First-principles data

- rhombohedral AlTaCSi (No. 160), neutral vacant Si site (Va_Si), 28 atoms per supercell: DFT (PBEsol) density of electronic states g(E) within roughly 0.4 eV on either side of the Fermi level 0.307 states/eV per atom
- monoclinic Ni4AgCuIn2 (No. 6): SevenNet-0 (machine-learned potential) cell volume per atom 14.1 Å³ per atom
- monoclinic Ag4PdCuSn2 (No. 6), Zn substituting for Pd (Zn_Pd), 1/4 substitution: DFT (r2SCAN) density of electronic states g(E) within roughly 0.4 eV on either side of the Fermi level 0.277 states/eV per atom
- Au (Fm-3m): LDA (VWN) density of electronic states g(E) within roughly 0.2 eV on either side of the Fermi level 0.299 states/eV per atom, Fermi velocity averaged over the Fermi surface 13.01 10⁵ m/s
- tetragonal ordered W0.5Mo0.5VO5 (No. 81): PBE+D3(BJ) cell volume per atom 13.5 Å³ per atom
- cubic NaIn (No. 221): DFT (LDA) calculated energy gap 0.00 eV
- rhombohedral TiTaC2(11-20) (No. 166), 6.2 Å thick film: DFT (PBE) (remark: doubtful: it includes the strain energy of another functional's geometry) surface energy 3.71 J/m^2
- cubic CuAg3Cl4 (No. 215): PET-OMAD-S (machine-learned potential) formation energy from the elements -0.40 eV per atom